Computed values

When CuGaSiSe4 [I-4] is calculated with DFT (r2SCAN), the large-polaron binding energy for holes is 18 meV and the Fröhlich binding energy for electrons is 10 meV.